Simulation summary

r2SCAN predicts that neutral Vac_V in tetragonal VPd6Cu (P4/mmm) (under vanadium-rich conditions) has a formation enthalpy of 2.6 eV.

r2SCAN gives the (100) surface of Fe2Pd3Au (P4/mmm) (ending in half a plane of Pd over Fe2Au) a surface formation energy of 1.7 J/m2.

r2SCAN with HSE06 band edges predicts that Sr_Ti in tetragonal strontium titanate (I4/mcm) (in the growth regime where the defect forms most readily) (remark: By its imaginary polar vibration the perfect crystal would distort at 0 K, and these numbers are for the undistorted form) has a defect formation energy with EF halfway between the VBM and CBM of 3.61 eV.

r2SCAN gives the (210) surface of BiIrS (P213) (ending in Ir over Bi2S2, from the bulk band edges) a conduction band minimum below the vacuum level of 3.9 eV.

r2SCAN gives monoclinic Sb3O4F (P21/c) a formation energy relative to the convex hull of 0.0 meV per atom, a cohesive energy of 4.09 eV/atom, a ρ_calc of 5.36 g/cc and a ΔEf with SOC of -1.587 eV/atom.

r2SCAN with HSE06 band edges gives Zn vacancy in 4H-ZnS (P63mc) (site 2b at 1/3 2/3 0.25, in the growth that favours it most) (remark: further charges may be stable) a formation energy at the VBM for charge state -2 of 4.50 eV.

r2SCAN gives the monoclinic CaMg5Se6(11-1) surface (C2/m) (terminated by Se over 2 Mg, from the bulk band edges) an ionization potential of 6.4 eV.

HSE06 predicts that V_O in monoclinic TmMoO4F (C2/m) (8j, frac. coords. 0.21 0.31 0.16) (remark: further charges may be stable; 4f levels left out) has a transition level ε(+2/+1) measured from the VBM of 3.28 eV, a transition level ε(+2/+1) measured down from the CBM of 1.94 eV, a transition level ε(+1/0) measured from the VBM of 4.88 eV, a transition level ε(+1/0) measured down from the CBM of 0.34 eV, a transition level ε(0/-1) measured from the VBM of 5.16 eV and a transition level ε(0/-1) measured down from the CBM of 0.06 eV.

r2SCAN predicts that the monoclinic PdAu4(201) surface (C2/m) (terminated by PdAu4 over PdAu4) has a vacuum work function of 5.2 eV.

r2SCAN gives the (001) surface of TaNb4C4 (I4/m) (ending in TaNb4C4 over TaNb4C4) a surface formation energy of 1.9 J/m2.

r2SCAN gives the V_O–S_O pair in baddeleyite-type hafnium oxide (remark: S_O–v_O(+8) is lower with its parts further apart; S_O–v_O(+8) has rearranged away from the named sites; S_O–v_O(+8) may not be converged; the host may rearrange around S_O–v_O(+8); a level of S_O–v_O may be missing) a metastable transition level ε(+8/+7) measured from the VBM of 0.39 eV.

r2SCAN predicts that the triclinic BaAg2CuV2O8(001) surface (P-1) (terminated by half a plane of Cu over O, O, Ag, O, V, O and Ba) has a local magnetic moment of the topmost Cu atoms of 0.51 μ_B.